Computed values

wittichenite BiCu$_{3}$S$_{3}$ / r²SCAN / average LO phonon energy 21 meV
Zn$_{2}$AuGaTe$_{4}$ (space group I-42m, no. 121) / r²SCAN+rVV10 and r²SCAN / average LO phonon energy 22 meV
Na2PtC2 (space group P-3m1) / r²SCAN / average LO phonon energy 24 meV
InSeS (space group P2$_{1}$/c, no. 14) / r²SCAN+rVV10 and r²SCAN / average LO phonon energy 29 meV
Sr3SiO (space group Imma) / r²SCAN+rVV10 and r²SCAN / average LO phonon energy 32 meV
InSb$_{2}$S$_{4}$Cl (space group C2/m, no. 12) / r²SCAN+rVV10 and r²SCAN / average LO phonon energy 26 meV
NaP (space group P2$_{1}$2$_{1}$2$_{1}$, no. 19) / r²SCAN / average LO phonon energy 20 meV
K$_{2}$S$_{3}$ (space group Cmc2$_{1}$, no. 36) / r²SCAN+rVV10 and r²SCAN / average LO phonon energy 23 meV
Sr$_{2}$ZnAsN (space group P2$_{1}$/m, no. 11) / r²SCAN / average LO phonon energy 34 meV
YGaS$_{3}$ (space group Ama2, no. 40) / r²SCAN+rVV10 and r²SCAN / average LO phonon energy 40 meV
Sm$_{3}$CuSiS$_{7}$ (space group P6$_{3}$, no. 173) / r²SCAN / average LO phonon energy 31 meV
Cu2CdSiS4 (space group Pmn21) / r²SCAN / average LO phonon energy 33 meV